compound, case, method, remark, "direct multiphonon electron capture cross-section at 150 K, charge state +3 [cm²]"
beta-gallium oxide, "S_O–Va_Ga complex, on the Ga site with 4 O neighbours at a mean 1.84 Å and the O site with 3 Ga neighbours at a mean 1.87 Å, net spin 0 μB at charge +3 and 1 μB at charge +2", HSE06 + one-dimensional multiphonon theory, "it has rearranged away from the named sites; the same atoms are lower as another defect; one charge is never the lowest (negative U); one vibration describes it poorly; from an extrapolated curve; such values missed their lab check badly, and real capture can be far faster", 2.4e-14